Simulation summary

Calculations on SrYSn4 (space group I-4m2) with r2SCAN meta-GGA yield a density of states within about 0.2 eV of the Fermi energy of 0.400 states/eV per atom.
With MN12-SX, we obtain for hexagonal pentacopper silicide (space group P-62m) a density of states within about 0.2 eV of the Fermi energy of 0.237 states/eV per atom.
Calculations on GeNb3C3Sn (space group Pmm2) (+1.5% biaxial strain in the (001) plane) with r2SCAN+rVV10 yield a density of states within about 0.2 eV of the Fermi energy of 0.464 states/eV per atom, a strain energy of 2.836 meV per atom and a ⟨σ∥⟩ (tension positive) of 1.714 GPa.
Calculations on trigonal TaWS3Se (space group P3m1) with r2SCAN+D3(BJ)+SOC yield a density of states within about 0.2 eV of the Fermi energy of 0.369 states/eV per atom.
Calculations on cubic ZrNbV4 (space group F-43m) with rVV10 yield a density of states within about 0.2 eV of the Fermi energy of 1.806 states/eV per atom.
Calculations on orthorhombic La4CuIn3 (space group Pmm2) with HSE12s yield a density of states within about 0.2 eV of the Fermi energy of 0.823 states/eV per atom.
With TM, we obtain for monoclinic Au2Ge2BiSb (space group Pm) a density of states within about 0.2 eV of the Fermi energy of 0.453 states/eV per atom.
With rev-vdW-DF2, we obtain for rhombohedral ordered Sn0.25Si0.25Ge0.5 (space group R3m) ((0001) plane strained biaxially by +3%) a density of states within about 0.2 eV of the Fermi energy of 0.080 states/eV per atom, a strain energy of 17.51 meV per atom and a ⟨σ∥⟩ (tension positive) of 3.457 GPa.